[r2SCAN on HSE06 geometries] zircon (ZrSiO₄), defect pair of a P atom occupying a Si lattice site and an O vacancy defect, charge 0, spin 1/2, about Cs symmetry, nucleus: Zr with 7 O at 2.12 to 2.28 Å, 3.67 Å from the atom with the most spin (remark: hardly checked against measurements for such a metal; the orbital term is left out, and may be large; the isotropic part lacks core polarization; in a test radical the isotropic part was over 25% off the all-electron value): axial ⁹¹Zr hyperfine coupling b (A∥ = a + 2b) = 6.33 MHz
[PBEsol on HSE06 geometries] m-ZrO₂, defect pair of a Si atom occupying a Zr lattice site and a Ti atom occupying a Zr lattice site, charge -1, spin 1/2, about C1 symmetry, nucleus: Zr with 7 O at 2.07 to 2.25 Å, 3.37 Å from the atom with the most spin (remark: hardly checked against measurements for such a metal; the isotropic part lacks core polarization): axial ⁹¹Zr hyperfine coupling b (A∥ = a + 2b) = 0.29 MHz
[PBEsol on HSE06 geometries] HfZrO₄ (hafnium zirconium oxide) (Pc), Sr atom occupying a Hf lattice site, polar orthorhombic phase, Hf and Zr in alternate (001) planes, charge -1, spin 1/2, about C1 symmetry, nucleus: Zr with 7 O at 2.03 to 2.29 Å, 4.01 Å from the atom with the most spin (remark: this charge is never the stable one; the isotropic part lacks core polarization): axial ⁹¹Zr hyperfine coupling b (A∥ = a + 2b) = -5.97 MHz
[DD-PBE0 on HSE06 geometries] AlN (aluminum nitride), defect pair of an O atom occupying a N lattice site and a Zr atom occupying an Al lattice site, charge 0, spin 1, about Cs symmetry, nucleus: Zr with 4 N at 2.10 to 2.69 Å and 1 O at 2.21 Å, part of the defect and with the most spin (remark: hardly checked against measurements for such a metal; the ground state is unsure; the orbital term is left out, and may be large; the isotropic part lacks core polarization): axial ⁹¹Zr hyperfine coupling b (A∥ = a + 2b) = -7.03 MHz